Simulation summary

[a fit to the RPA's screening (on r²SCAN's bands)] β-MoSi₂: inverse range of the screening = 1.48 Å⁻¹
[DFT (r2SCAN)] triclinic La₃Mo₁₄O₃₀ (P1̄) (remark: the magnetic order is undecided): largest atomic moment = 0.22 μB, magnetisation = 0.02 T, lead of parallel spins over the best other order = -1 meV per magnetic atom
[hybrid DFT (HSE06)] tetragonal GeV₂O₆ (P4₂/mnm): calculated least direct gap = 2.79 eV, density = 5.24 g/cm³, energy above competing phases = 9 meV/atom
[hybrid DFT (HSE06)] α-Zn₂P₂O₇: calculated least direct gap = 6.10 eV
[DFT (r2SCAN)] triclinic TiTaSbO₆ (P1̄): formation energy = -2.72 eV per atom
[DFT (r2SCAN)] rhombohedral K₂Sn₂O₃: bulk modulus = 33 GPa
[r²SCAN+rVV10] ZrGeO4 (I41/a): shear modulus = 100 GPa, Young's modulus = 262 GPa
[r²SCAN+rVV10] monoclinic MgSbS₂Cl (C2/m): bulk modulus = 40 GPa
[r²SCAN+rVV10] orthorhombic GeO (P2₁2₁2₁): shear modulus = 22 GPa, Young's modulus = 55 GPa
[r²SCAN+rVV10] triclinic Y₁₂SnSi₄S₂₈ (P1): formation energy = -1.87 eV per atom
[DFT (r2SCAN)] tetragonal SrPdAl₆ (P4/mmm), (211) face: work function = 3.51 eV
[the study of adsorption in HSE06 (starting from r²SCAN's structures)] orthorhombic Lu₃Cu₃Ga₈ (Immm), (001) face: adsorption energy of S by HSE06 = -2.252 eV
[DFT (r2SCAN)] tetragonal BiCuOTe (P4/nmm), neutral missing copper atom (V_Cu), Cu-rich: formation energy = -0.24 eV
[DFT (r2SCAN)] Ba2ZnGe3 (Fmmm): magnetic moment = 0.00 μB per atom
[DFT (r2SCAN)] hexagonal Lu₃PtAl₃Ge₂ (P6̄2m): bulk modulus = 106 GPa
[B3LYP] monoclinic Pb₈Ti₁₅SiO₄₈ (Cm): calculated band gap = 2.44 eV
[DFT (r2SCAN)] trigonal Sc₆Zr₂N (P3̄m1): volume = 21.7 Å³ per atom
[DFT (r2SCAN)] monoclinic K₂GeTe₄ (P2₁/c): magnetic moment = 0.00 μB per atom
[r²SCAN+U] GdVO4 (I41/amd): magnetic moment = 0.00 μB per atom
[DFT (r2SCAN)] cubic LiMgPd₂ (Fm3̄m), (331) face: surface energy = 1.33 J/m²
[r²SCAN+rVV10] trigonal Mg₂ZnAs₂ (P3m1): electron effective mass = 0.23 electron masses
[DFT (r2SCAN)] tetragonal La₄Bi₂Te (I4/mmm) (remark: the magnetic order is undecided): magnetic moment = 0.04 μB per atom
[the study of doping limits (r²SCAN, against HSE06's band edges)] tetragonal Mg₂ZnN₂ (I4/mmm): n-type doping limit below the conduction-band bottom = -0.84 eV, p-type doping limit above the valence-band top = 0.09 eV, higher doping limit = 0.09 eV
[DFT (r2SCAN)] orthorhombic MoFe₂B₄ (Immm), (112) face: work function = 4.81 eV
[DD-r²SCANH with spin-orbit coupling] trigonal HfZr₂Se₆ (P3̄m1): calculated band gap = 1.10 eV
[r²SCAN+U] monoclinic Zn₃Mo₂O₉ (P2₁/m): magnetic moment = 0.00 μB per atom
[DFT (r2SCAN)] tetragonal BaAgSeF (P4/nmm): magnetic moment = 0.00 μB per atom
[DFT (r2SCAN)] monoclinic Sc₆C₃Se₂ (C2/m): formation energy = -1.18 eV per atom
[G0W0@r²SCAN] K2SO3 (P-3m1): calculated excess of the least direct gap over the band gap by G0W0, before the exciton = 0.02 eV
[DFT (r2SCAN)] Ta3Fe8Al (P3m1): energy of the cheapest swap of two unlike atoms = -0.26 eV
[DFT-PBEsol] monoclinic Ta₄Nb₂C₅ (C2/m): bulk modulus = 279 GPa
[DFT (r2SCAN)] tetragonal Pd₄CuGaP (P4/mmm), (112) face: adsorption energy of whole H2S in r2SCAN = -0.60 eV